Calculated properties

## Si–N bond cleavage by H3PO4 together with H3O⁺ in the silicon nitride cluster model Si(NHSiH3)2(NH2)-NHSiH3 in aqueous solution, associative mechanism, 3 additional explicit waters, preformed etchant complex at 1 mol/L
ωB97M-V/SMD//B3LYP-D4 results
remark: this method missed its lab check; ωB97M-V's Si-N barriers are far below those from measured etch rates
gas-phase electronic part of the Gibbs energy barrier at 25 °C: 53.0 kJ/mol
continuum solvation part of the Gibbs energy barrier at 25 °C: -40.0 kJ/mol
zero-point part of the Gibbs energy barrier at 25 °C: 12.5 kJ/mol
thermal enthalpy part of the Gibbs energy barrier at 25 °C: -8.9 kJ/mol
entropic (-TΔS) part of the Gibbs energy barrier at 25 °C: 23.0 kJ/mol

## gaseous Ti(CH2Ph)Cl3, name: (benzyl)trichlorotitanium
binary-encounter-Bethe (BEB) theory on G0W0 levels//ωB97X-D3(BJ) results
remark: not checked against measurements
total electron-impact ionization cross section at 10 eV: 0.295 Å²
total electron-impact ionization cross section at 12 eV: 1.09 Å²
total electron-impact ionization cross section at 15 eV: 4.78 Å²
total electron-impact ionization cross section at 20 eV: 11.8 Å²
total electron-impact ionization cross section at 30 eV: 21.4 Å²
total electron-impact ionization cross section at 50 eV: 28.9 Å²

## AlH(CH3) adsorbed on the mixed aluminum/iridium-terminated (110) face of IrAl already covered with 7.8 chlorine atoms per square nanometer, lateral cell area: 1.02 nm²
r²SCAN+rVV10//rev-vdW-DF2 results
remark: the same calculation in rev-vdW-DF2 missed its lab check on clean surfaces; the layer rearranges into a higher form than its reference, and a lower one may exist; a bond is so stretched that an adsorbate may be little more than its pieces
change in adsorption energy from the clean surface (positive if weaker): 0.24 eV

## gaseous CoCp(py), name: (cyclopentadienyl)(pyridine)cobalt
r²SCAN-D4//ωB97X-D3(BJ) results
remark: not checked against measurements
vertical ionization energy: 5.72 eV
adiabatic ionization energy: 5.73 eV
vertical electron affinity: 0.30 eV
adiabatic electron affinity: 0.66 eV
anion vertical detachment energy: 0.66 eV

## α-cristobalite SiO2(101) with a single-silanol density of 4.9 nm⁻², band of the O-H stretch of weakly hydrogen-bonded OH bonded to Si (the lower in wavenumber of 2 such; one mode per cell) at the reacting site before the step O-SiMe3* + HfCl4 → O-HfCl3* + SiMe3Cl (earlier: SiMe3(NMe2) binds at O-H and loses NMe2 as HNMe2), A_cell = 1.6 nm²
DFT-PBEsol results
remark: not checked against measurements
infrared intensity (per cell, field normal to the surface): 11 km/mol

## 3C-CSi, point defect Ga_Si, 3C polytype, charge 0, spin 1/2, about C3v symmetry, nucleus: C with 4 Si at 1.88 to 1.89 Å, 6.31 Å from the atom with the most spin, mean of 3 alike
r²SCAN on HSE06 geometries results
remark: in a test radical the isotropic part was over 25% off the all-electron value
isotropic ¹³C hyperfine coupling a: 3.17 MHz
axial ¹³C hyperfine coupling b (A∥ = a + 2b): 1.85 MHz

## β-Ga2O3, point defect Sr_Ga, 4i Wyckoff site, 6 O neighbours, mean distance 2.00 Å, chemical potentials set to the elemental phases
hybrid DFT (HSE06) results
remark: not checked against measurements
formation energy with Fermi level at valence band top (charge +1): 1.76 eV

## Cl atom on the mixed Al/Ni-terminated NiAl(110) surface carrying 12.8 extra Al per nm², lateral cell area: 0.94 nm²
rev-vdW-DF2 results
remark: the surface itself rearranges
shortest bond from adsorbate Cl to surface Al: 2.13 Å

## orthorhombic Si2Ti (#70), C54 phase, lattice parameters b < a < c, loaded normal to the (010) planes, cell laterally clamped
DFT (r2SCAN) results
longitudinal modulus (at small strain): 338 GPa

## anatase-type TiO2–SiO2 superlattice with (001) stacking, alternating layers 5 and 1 cation planes thick, no external stress, I-4m2 structure, ideal anatase setting with a ≤ b
PBEsol on r²SCAN+rVV10 geometries results
remark: not checked against measurements; functionals give different space groups
mean Born effective charge of O along a: -2.99 e
mean Born effective charge of O along b: -2.99 e
mean Born effective charge of O along c: -2.59 e

## the reaction CH3N(CH)CHC(CH2)O* → CH3NCHC(CH2)O* + CH* on Ni/Si-terminated NiSi(010) (axes b < a < c)
optB88-vdW//rev-vdW-DF2 results
remark: not checked against measurements
reaction energy (each species adsorbed separately): -0.69 eV

## bare (111) surface of cubic bixbyite In2O3, surface In atom (bonded to 5 O, and to F of the adsorbate; 0.9 Å below the adsorbate-free surface's top heavy atom) beside reacted WF6 (split into F5W (on In and O) and F (on In)), coverage = 0.56/nm2
r²SCAN ΔSCF on r²SCAN+rVV10 geometries results
remark: its lab check passed, but had no case like this; other products may be lower
core-level In 3d5/2 binding-energy shift (relative to the substrate's own line): -0.10 eV
initial-state part of the In 3d5/2 shift (relative to the substrate's own line): -0.32 eV
final-state (screening) part of the In 3d5/2 shift (relative to the substrate's own line): 0.22 eV